crystal & space group & case & theory & remark & substitutional energy [eV] \\
\hline
half-Heusler LuPtSb & F-43m, no. 216 & arsenic-on-antimony substitution (As_Sb), 1-in-8 replacement & r2SCAN & - & 0.4 \\
Mg2B & C2/m, no. 12 & carbon-on-boron substitution (C_B), 1-in-18 replacement & r2SCAN-L & doubtful: it includes the strain energy of another functional's geometry & 0.7 \\
Ti2CN & P-1, no. 2 & silicon-on-carbon substitution (Si_C) (site 1 of 2), 1-in-6 replacement & r2SCAN+D3(BJ) & - & 4.5 \\
Ti2Ni2Zn3 & R-3m, no. 166 & platinum-on-nickel substitution (Pt_Ni), 1-in-8 replacement & r2SCAN+rVV10 & - & -0.9 \\
TiMnO4 & I-4m2, no. 119 & vanadium-on-manganese substitution, 1-in-5 replacement & AM05 & doubtful: it includes the strain energy of another functional's geometry & -2.7 \\
β′-Mg9Si5 & - & cobalt-on-magnesium substitution (Co_Mg) (4-fold site), 1-in-18 replacement & TM & doubtful: it includes the strain energy of another functional's geometry & 0.8 \\
Ga3AlPAs3 & Pmm2 & Si substituting for Al, 1 in 4 & PET-MAD-S 1.6 (machine-learned potential) & - & 1.2 \\
Sc4Ir7Ge6 & Im-3m & La substituting for Sc, 1 in 8 & SevenNet-0 (machine-learned potential) & - & 0.3 \\
HfAuIn & P-6m2, no. 187 & copper-on-gold substitution (Cu_Au), 1-in-12 replacement & r2SCAN & - & 0.5 \\
ZrTi5C6 & C2/m, no. 12 & nitrogen-on-carbon substitution (N_C) (site 1 of 2), 1-in-18 replacement & PBEsol & - & -2.3 \\
MgNi2SbO6 & R3, no. 146 & cadmium-on-nickel substitution (Cd_Ni) (site 2 of 2), 1-in-8 replacement & HSE06 & doubtful: it includes the strain energy of another functional's geometry & 0.4 \\
MoAl12 & Im-3 & W substituting for Mo, 1 in 4 & r2SCAN+SOC & - & 0.6 \\
beta-tungsten & - & substitutional calcium atom (Ca_W) (12-fold site), 1-in-32 replacement & SevenNet-0 (machine-learned potential) & - & 3.3 \\
Mg8PdAu2 & Immm & Zn substituting for Mg (next to 2 Au, 8 Mg and 2 Pd), 1 in 32 & PET-MAD-S 1.6 (machine-learned potential) & - & 0.1 \\
Sc2AgAl2 & P4/mbm, no. 127 & gold-on-silver substitution (Au_Ag), 1-in-6 replacement & r2SCAN & - & -1.2 \\
MgVO3 & Cmcm, no. 63 & manganese-on-vanadium substitution (Mn_V), 1-in-8 replacement & r2SCAN & - & 3.4 \\
ScCd3InO6 & R3m, no. 160 & lead-on-indium substitution (Pb_In), 1-in-4 replacement & WC & doubtful: it includes the strain energy of another functional's geometry & 1.5 \\
Cd2Zn2S3Se & Amm2, no. 38 & mercury-on-zinc substitution (Hg_Zn), 1-in-8 replacement & r2SCAN & - & 1.4 \\
LaCoGa6 & P4/mmm, no. 123 & indium-on-gallium substitution (In_Ga) (next to 2 Co and 3 Ga), 1-in-24 replacement & r2SCAN & - & 0.4 \\
BeCd4Te5 & Cm, no. 8 & sulfur-on-tellurium substitution (S_Te) (next to 1 Be), 1-in-15 replacement & r2SCAN & - & -0.6 \\
CuGaSiSe4 & I-4, no. 82 & zinc-on-gallium substitution (Zn_Ga), 1-in-5 replacement & PBEsol+D3(BJ) & doubtful: it includes the strain energy of another functional's geometry & 0.8 \\
YPdZn4 & F-43m, no. 216 & zirconium-on-yttrium substitution (Zr_Y), 1-in-4 replacement & vdW-DF-cx & doubtful: it includes the strain energy of another functional's geometry & 0.9 \\
MgHg3S4 & P-43m, no. 215 & phosphorus-on-sulfur substitution (P_S), 1-in-32 replacement & PBEsol & - & 1.9 \\
TiO2-II & Pbcn & Ge substituting for Ti, 1 in 8 & HSE06 & doubtful: it includes the strain energy of another functional's geometry & 4.8 \\
Ba3In2O5Se & P4/mmm & Bi substituting for Se, 1 in 4 & SevenNet-l3i5 (machine-learned potential) & - & 2.6 \\
Ag2O3 & Fdd2 & Pb substituting for Ag, 1 in 12 & rMS-RPBEl & doubtful: it includes the strain energy of another functional's geometry & -1.9 \\
laitakarite (Bi4Se3) & - & vanadium-on-bismuth substitution (3-fold site), 1-in-16 replacement & r2SCAN & doubtful: it includes the strain energy of another functional's geometry & 1.6 \\
Ta2MoN3 & P-6m2, no. 187 & arsenic-on-nitrogen substitution (As_N) (next to 6 Ta), 1-in-12 replacement & HSE06 & - & 5.2 \\
Mo3ReS4Se4 & Imm2, no. 44 & scandium-on-molybdenum substitution (Sc_Mo) (next to 4 S and 2 Se), 1-in-6 replacement & r2SCAN+rVV10 & - & -2.4 \\
Pd2CuSn & P4/mmm, no. 123 & lead-on-tin substitution (Pb_Sn), 1-in-8 replacement & r2SCAN+SOC & doubtful: it includes the strain energy of another functional's geometry & 0.9 \\
YScPd4Sn2 & R-3m, no. 166 & indium-on-tin substitution (In_Sn), 1-in-8 replacement & HSE06 & - & 0.2 \\
zincblende indium antimonide & - & zirconium-on-indium substitution (Zr_In), 1-in-16 replacement & PBEsol & doubtful & 0.8 \\